Computed values

| Formula | Symmetry | Case | experiment | Method | Remark | Result |
|---|---|---|---|---|---|---|
| Zn3Lu4Ga | P4/mmm | on the lattice of Mg3Lu4Ga | - | r²SCAN | - | R(589 nm) 60.53 %; real part of the complex refractive index at 589 nm 2.812; extinction coefficient k at 589 nm 3.737; real part of the complex refractive index at 193 nm 1.083; extinction coefficient k at 193 nm 2.021 |
| MgSnS$_{2}$ | P4/nmm | - | - | SOGGA | - | R(589 nm) 33.96 %; real part of the complex refractive index at 589 nm 3.447; real part of the complex refractive index at 193 nm 1.871; extinction coefficient k at 193 nm 2.183 |
| B3 magnesium selenide | - | +3% (001) biaxial strain, out-of-plane dimension fixed | unstrained MgSe (phase not stated): refractive index 2.44 (at 589 nm) | HSE06+BSE | - | R(589 nm) 18.22 %; real part of the complex refractive index at 589 nm 2.489 |
| LaCoC$_{2}$ | P4/nmm | - | - | GGA-PBEsol | - | R(589 nm) 55.02 %; real part of the complex refractive index at 589 nm 2.635; extinction coefficient k at 589 nm 3.196; real part of the complex refractive index at 193 nm 2.167; extinction coefficient k at 193 nm 1.530 |
| TaCrIr$_{6}$ | P4/mmm | - | - | revTPSS | - | R(589 nm) 62.08 %; extinction coefficient k at 589 nm 4.143; real part of the complex refractive index at 193 nm 1.034; extinction coefficient k at 193 nm 2.234 |
| CSe2 | P-3m1 | - | - | r²SCAN+rVV10 | - | R(589 nm) 53.42 %; real part of the complex refractive index at 589 nm 2.619; extinction coefficient k at 589 nm 3.065; real part of the complex refractive index at 193 nm 0.739; extinction coefficient k at 193 nm 2.639 |
| Co$_{2}$FePtNi$_{2}$ | P4mm | - | - | r²SCAN | - | R(589 nm) 64.81 %; real part of the complex refractive index at 589 nm 2.999; extinction coefficient k at 589 nm 4.254; real part of the complex refractive index at 193 nm 1.292; extinction coefficient k at 193 nm 1.846 |
| molybdenum iron boride | P4/mbm | biaxial ε$_{∥}$ = +2.4%, (110) plane | - | r²SCAN | - | R(589 nm) 55.93 %; real part of the complex refractive index at 589 nm 3.348; real part of the complex refractive index at 193 nm 1.845 |
| Rh$_{5}$GaAs | P4/mmm | - | - | GGA-PBEsol | - | R(589 nm) 63.93 %; real part of the complex refractive index at 589 nm 2.741; extinction coefficient k at 193 nm 1.694 |
| Cu$_{2}$HgSnS$_{2}$Se$_{2}$ | P1 | - | - | GGA-PBEsol | - | R(589 nm) 33.38 %; real part of the complex refractive index at 589 nm 3.123; extinction coefficient k at 589 nm 1.323; real part of the complex refractive index at 193 nm 1.995; extinction coefficient k at 193 nm 1.850 |
| Ba3In2O6 | I4/mmm | - | - | HSE | doubtful | R(589 nm) 11.88 % |
| MgAg$_{2}$F$_{8}$ | I422 | using the MgCu$_{2}$F$_{8}$ cell parameters | - | r²SCAN | - | R(589 nm) 18.14 %; real part of the complex refractive index at 589 nm 2.329; extinction coefficient k at 589 nm 0.545; real part of the complex refractive index at 193 nm 0.747; extinction coefficient k at 193 nm 0.352 |